Computed values

| crystal | system | functional | remark | static permittivity perpendicular to c (at fixed strain) | static permittivity along c (at fixed strain) |
|---|---|---|---|---|---|
| wurtzite AlN alloyed with Zn and Ge at 25% and 25% of the cation sites, respectively | relaxed lattice parameters and positions (zero stress), one Al24Zn12Ge12N48 SQS, no configurational averaging | r2SCAN meta-GGA | - | 9.29 | 10.26 |
| wurtzite GaN with Y on 25% of the cation sites | stress-free, one quasi-random Ga36Y12N48 cell | HSE06 hybrid DFT | not checked against measurements | 10.71 | 13.42 |